monoclinic C11H21N3 (Cc) by hybrid DFT (HSE06) → calculated minimum direct energy gap 4.51 eV, calculated band-gap energy (incl. SOC) 4.51 eV
monoclinic Sr2CuAs2 (C2/m) by hybrid DFT (HSE06) → calculated minimum direct energy gap 0.48 eV, calculated band-gap energy (incl. SOC) 0.31 eV, calculated minimum direct band gap with spin-orbit coupling 0.48 eV
CsTi5Te8 (C2/m) by hybrid DFT (HSE06) → calculated minimum direct energy gap 0.29 eV
Ba2LuPaO6 (Fm-3m) by DFT (r2SCAN) → calculated minimum direct energy gap 3.62 eV, calculated band-gap energy (incl. SOC) 3.29 eV
orthorhombic Na2NiPdF8 (Cmmm) by hybrid DFT (HSE06) → calculated minimum direct energy gap 2.54 eV
monoclinic MgCrO(PO4) (C2/c) by hybrid DFT (HSE06) → calculated minimum direct energy gap 4.09 eV
orthorhombic GaO (Immm) by hybrid DFT (HSE06) → calculated minimum direct energy gap 3.13 eV, calculated band-gap energy (incl. SOC) 3.11 eV
tetragonal La4Si2O7Se3 (I41/amd) by DFT (r2SCAN) → calculated minimum direct energy gap 2.72 eV